post-reaction complex of the gas-phase protolysis Ti(CH3CH(CH3)O)4 + HCl → Ti(CH3CH(CH3)O)3Cl + CH3CH(CH3)OH, spin singlet by PW6B95-D3(BJ)//ωB97X-D3(BJ) (remark: not checked against measurements) -> ΔH(298 K) relative to separated reactants -73.3 kJ/mol
amorphous GeSe with one added Na atom, +1 charge state, average over supercells by r²SCAN (remark: a learned potential made the glass) -> QTAIM charge of Na at the start of migration 0.85 e, initial-state total magnetic moment for migration 0.0 μ_B, distance from Na to its nearest atom at the start of migration 2.86 Å, host strain energy at the start of the migration path 0.16 eV
β-Si3N4(0001) functionalized with NH2 at 6.0/nm² and NH at 6.0/nm², band of the symmetric N-H stretch of NH2 bonded to Hf (one mode per cell) at the reacting site before the step N-HfCl2(NH2)* + NH3 → N-HfCl(NH2)2* + HCl (earlier: HfCl4 binds at N-H and loses Cl as HCl, then NH3 replaces the grafted group's Cl with NH2, releasing HCl), cell covering 1.5 square nanometres by GGA-PBEsol (remark: such values missed their lab check in r2SCAN+rVV10) -> ν̃_harm 3358 cm^-1
Ge(GeH3)(SiH3)2-H + HO2⁻ reaction (Ge-H oxidation in water, cluster model of SiGe), single-step oxidation in 1 M etchant, 3 extra water molecules treated explicitly by ωB97M-V/SMD//B3LYP-D4 (remark: this method missed its lab check) -> Gibbs free energy of the reactant complex relative to the separated reactants at 25 °C 16.4 kJ/mol, relative Gibbs energy of the post-reaction complex (25 °C, separated reactants as zero) -326.8 kJ/mol
aqueous Si(OH)3-CF3, before any attack on the bond shown by the dash by B3LYP-D4/C-PCM -> length of the Si–C bond to the leaving group 1.929 Å
amorphous oxide with a metal composition of In:Ga:Zn = 1:2:1, Ga atom (neighbours O at 1.85, 1.92 and 1.92 Å; H at 1.53 Å; nearest metal Ga at 2.94 Å; 1.53 Å from the defect) at interstitial H (charge -1; as H on metal; nearest metals Ga at 1.5 Å, Zn at 2.3 Å, Ga at 3.1 Å, Ga at 3.2 Å and Ga at 3.2 Å) by r²SCAN (remark: such values missed their lab check; a learned potential made the glass; usually not the lowest form at this charge) -> quadrupole interaction constant C_Q of the ⁷¹Ga nucleus -34.2 MHz, quadrupole asymmetry parameter η 0.65
bixbyite indium sesquioxide in Ia-3, O_i–H_i complex, total magnetic moment 1 μB for q = +2 and 0 μB for q = +1, metastable configuration at q = +2 by r²SCAN (remark: the pair isn't bound at some charges; one charge would lose its carrier to a band; the host also self-traps holes; such energies were too low in their lab check) -> Franck-Condon photoionization energy for hole release from charge +2 0.71 eV
a-InGaZnO4 with OH coverage of 6.9 nm⁻², In atom (in ClHInO; bonded to O and Cl, and to 3 O of the surface) of the adsorbed product of the step O-InCl2* + H2O → O-InCl(OH)* + HCl (earlier: InCl3 monomer binds at O-H and loses Cl as HCl), areal coverage of 0.86 per square nanometer by HSE06 ΔSCF on r²SCAN+rVV10 geometries (remark: its lab check passed, but had no case like this; one small patch, and a learned potential made the glass; the surface is metastable, as it has a lower form; the product may have lower forms) -> indium 3d5/2 core-electron binding energy shift (ΔCEBE) from the same level in the substrate 0.94 eV
amorphous Ga-Zn oxide (Ga:Zn = 2:1), O atom (bonded to 3 Ga; 3.20 Å from the defect) at an O vacancy holding one H (charge +1; as H on metal; the missing O was bonded to 2 Ga and 1 Zn; nearest metals Ga at 1.8 Å, Zn at 2.1 Å, Ga at 2.7 Å, Ga at 3.6 Å and Ga at 3.6 Å) by r²SCAN (remark: such values missed their lab check; a learned potential made the glass) -> nuclear quadrupole coupling constant C_Q of ¹⁷O 5.14 MHz, quadrupole asymmetry parameter η 0.33
aluminium nitride, Si_Al–Ga_Al complex, charge state -1, Cs symmetry by HSE06 at r²SCAN's lattice -> minimum Si-N bond distance at the defect in the 72-site cell with one k-point 1.693 Å
ferroelectric Pca2_1 HfO2(001) film sandwiched between Rh(111) electrodes under short-circuit conditions, film: 8 cation layers, single domain, electrodes: FCC Rh strained to film, interfaces: abrupt, polarization reference: cubic fluorite by PBEsol on r²SCAN+rVV10 geometries (remark: not checked against measurements; the electrode is strained by up to 5.8%) -> E_⊥ in the film (normal to the film plane, negative if opposing P) 3.9 MV/cm
SiHI2 adsorbed on Si-terminated IrSi(011) (axes b < a < c) precovered with 4.4 PF3 per nm², 1.57 nm² of surface per periodic cell by optB88-vdW//rev-vdW-DF2 (remark: the same calculation in rev-vdW-DF2 missed its lab check on clean surfaces; an adsorbed state may be short-lived) -> formation energy relative to HI(g), SiH4(g) and H2(g) -1.43 eV, coverage-induced change in adsorption energy from the clean surface (positive if weaker) 1.95 eV
aqueous H2O2 oxidizing the Si-Si bond of the silicon model cluster SiF3-SiF3, 3 additional explicit water molecules, 1 M etchant, stepwise oxidation by r²SCAN-D4/SMD//B3LYP-D4 (remark: this method missed its lab check) -> Gibbs free energy of the reactant complex relative to the separated reactants at 25 °C 1.8 kJ/mol, Gibbs free energy at 25 °C of adduct intermediate Int1 referenced to the infinitely separated reactants 3.8 kJ/mol, Gibbs free energy change from the separated reactants to the second intermediate, an adduct, at 25 °C -22.4 kJ/mol, ΔG(TS3, H transfer) vs. separated reactants at 25 °C -15.4 kJ/mol, G(INT3, adduct) − G(separated reactants) at 25 °C -18.6 kJ/mol, ΔG(separated reactants → adduct Int4) at 25 °C -10.9 kJ/mol
(111) face of TiN with NH filling all positions of the missing next nitrogen layer, O atom (bonded to O, and to Ti of the surface; one of 2 alike) of intact adsorbed O2, areal coverage of 1.08 per square nanometer by r²SCAN ΔSCF on r²SCAN+rVV10 geometries (remark: its lab check passed, but had no case like this; an idealized termination; a bond of the surface opens) -> E_B(O 1s) (E_F = 0, calibrated to one experimental line) 531.09 eV
CF2/TaC(100) adsorption system with a bare substrate, molecular adsorption, coverage 0.78 nm⁻² by rev-vdW-DF2 (remark: the same calculation in r2SCAN+rVV10 missed its lab check; at best metastable, as a reacted form is lower in r2SCAN+rVV10) -> adsorption energy E_ads (negative = exothermic) -1.87 eV
As on Ga's site with added H near the interface of Al2O3 on As-terminated In0.5Ga0.5As(001), 2.3 Å into the In0.5Ga0.5As from interface 1, the upper As-terminated (001) face of In0.5Ga0.5As against Al2O3 by HISS (remark: one site in one model; shallow levels aren't counted) -> defect charge q stable over the whole In0.5Ga0.5As bandgap 1 e